DFT-PBEsol predicts that Zr3GeO8 (space group I-42m) (biaxially strained by +1% in the (110) plane) has a theoretical band-gap energy of 3.97 eV. hybrid DFT (HSE06) gives In2Na2TeSe3 (space group C2) (in the Ag2In2TeSe3 lattice) a theoretical band-gap energy of 2.50 eV. hybrid DFT (HSE06) gives KLu2F7 (space group Cmmm) a theoretical band-gap energy of 8.62 eV. RS-DDH+SOC predicts that TiAg2MgS4 (space group I-4) has a theoretical band-gap energy of 2.45 eV. GW (G0W0@r²SCAN) predicts that ZnCaLi2Rb2Se4 (space group C222) has a theoretical band-gap energy of 3.78 eV. hybrid DFT (HSE06) predicts that Ga2NP (space group Pmc2_1) has a theoretical band-gap energy of 1.08 eV. WC predicts that cubic perovskite MoBaO3 (space group Pm-3m) (uniaxial [001] strain of -1%) has a theoretical band-gap energy of 0.00 eV. DFT-PBEsol gives In2Ni3Ge (space group P6/mmm) (in the Ni3In2Sn lattice) a theoretical band-gap energy of 0.00 eV. r²SCAN-L predicts that Zr3O (space group P6_322) has a theoretical band-gap energy of 0.00 eV. WC predicts that Au2Pd3La (space group P6/mmm) has a theoretical band-gap energy of 0.00 eV. N12-SX gives MoCs2OBr5 (space group I4mm) (biaxially strained by +1.5% in the (001) plane) a theoretical band-gap energy of 2.30 eV. hybrid DFT (HSE06) predicts that RhV7 (space group Im-3m) has a theoretical band-gap energy of 0.00 eV. hybrid DFT (HSE06) gives ZnMgSe2 (space group P-4m2) (pressure: 3 GPa) a theoretical band-gap energy of 3.13 eV. AM05 predicts that CaAg2 (space group C2/m) has a theoretical band-gap energy of 0.00 eV. B1WC gives AlBN2 (space group R3m) a theoretical band-gap energy of 4.40 eV. Experimentally, PbCl2 (orthorhombic, Pnma) has a band gap of 4.86 eV (5 K, from n=1 and n=2 excitons, assumed hydrogenic, exciton series). DSH gives lead dichloride (space group P2_1/m) a theoretical band-gap energy of 5.29 eV. r²SCAN+D3(BJ) predicts that HfTeS4 (space group C2/m) has a theoretical band-gap energy of 1.14 eV. hybrid DFT (HSE06) predicts that AgTi2ZrN (space group P4/mmm) (uniaxial ε_[110] = +2%, ε⊥ = 0) has a theoretical band-gap energy of 0.00 eV. When unstrained HgS (α (cinnabar, hexagonal), P3121) is measured, the band gap is 2.0 eV. rev-vdW-DF2 gives cinnabar (mercuric sulfide) (space group P3_221) (ε_biax = -4.5% in the (10-10) plane, all other strains zero) (remark: doubtful: two programs disagree under rev-vdW-DF2) a theoretical band-gap energy of 0.97 eV. When ZrTe3 (P21/m) is measured, the band gap is 0 eV (monoclinic, a metal, no gap). DFT (r2SCAN) predicts that zirconium tritelluride (space group P2_1/m) has a theoretical band-gap energy of 0.00 eV. hybrid DFT (HSE06) gives InB4NAs4 (space group R3m) (ε_biax = +2.4% in the (10-10) plane, all other strains zero) a theoretical band-gap energy of 0.67 eV. HSE12s gives SrCu4As2 (space group R-3m) a theoretical band-gap energy of 0.00 eV. As measured, unstrained HgSe (F-43m) has a band gap of 0.0 eV (zero-gap material). SCAN+rVV10 predicts that mercuric selenide (space group R3m) (in the CdSe lattice) has a theoretical band-gap energy of 0.00 eV. MS2 gives In2Ga2N3As (space group Pmm2) (+1.2% biaxial strain in the (010) plane) a theoretical band-gap energy of 0.00 eV.